First-principles data

Task: estimate the rev-vdW-DF2 result for Ir(CH3C(O)CHC(CH2)O)(C2H4)2 adsorbed on Ir(100) (remark: a bond is so stretched that an adsorbate may be little more than its pieces).
Answer: shortest bond from adsorbate Ir to surface Ir 2.62 Å, shortest bond from adsorbate C to surface Ir 2.12 Å, shortest bond from adsorbate H to surface Ir 1.83 Å, shortest bond from adsorbate O to surface Ir 2.12 Å, longest Ir-C bond length within the adsorbate 2.18 Å and longest C-C bond length within the adsorbate 1.50 Å